First-principles data

Within hybrid DFT (HSE06), a (101)-oriented BaFMgP surface (No. 129) (t_film = 7.8 Å) is found to have a surface energy σ of 0.71 J/m2.
Within PET-MAD-S 1.6 (machine-learned potential), a (100)-oriented Ag2InSr2 surface (No. 15) (t_film = 20.5 Å) is found to have a surface energy σ of 0.60 J/m2.
Within DFT (r2SCAN), a (110)-oriented YZn2Zr surface (No. 225) (t_film = 9.6 Å) is found to have a surface energy σ of 1.35 J/m2.
The (100) surface of In3GaAlSb5 (Imm2) (6.8 Å film) was studied in MACE-MPA-0+D3(BJ) (machine-learned potential), where its surface energy σ equals 0.61 J/m2.